First-principles data

the reaction CH3CH(CH3)OH* → CH3CH(CH3)O* + H* on Ir(111) precovered with 7.8 Cl per nm², 1.03 nm² cell; harmonic transition-state theory on r²SCAN+rVV10//rev-vdW-DF2 (remark: the same calculation in rev-vdW-DF2 missed its lab check on clean surfaces' barriers; the barrier may be too high, as the path starts above the reactants' lowest state; the search may have missed a lower arrangement of the layer; may be too fast, as any rise to the separated fragments isn't counted); log10 of the reaction probability per collision from the gas (300 °C, if the layer doesn't block it): -10.6
RuH2(PF3)4* → RuH2(PF3)3* + PF3* on Ru(0001) precovered with 7.5 O atoms/nm², supercell area of 1.59 nm²; harmonic transition-state theory on r²SCAN+rVV10//rev-vdW-DF2 (remark: the same calculation in rev-vdW-DF2 missed its lab check on clean surfaces' barriers; an earlier saddle may be higher; may be too fast, as any rise to the separated fragments isn't counted; further bonds break past the saddle); log10 of the reaction probability per collision from the gas (300 °C, if the layer doesn't block it): 0.0
the reaction CH3OH* → CH3* + OH* on Mo(110) precovered with 2.3 (Cp) per nm², 1.75 nm² cell; harmonic transition-state theory on RPBE//rev-vdW-DF2 (remark: any barrier to entering the layer is left out); log10 of the reaction probability per collision from the gas (300 °C, if the layer doesn't block it): -11.5
elementary step HCOOH* → HCO* + OH* on the Rh(111) surface precovered by acetylacetonate (1.9 per nm²), 1.57 nm² cell, acac: acetylacetonate; harmonic transition-state theory on rev-vdW-DF2 (remark: this method missed its lab check on clean surfaces' barriers; any barrier to entering the layer is left out); log10 of the reaction probability per collision from the gas (300 °C, if the layer doesn't block it): -1.0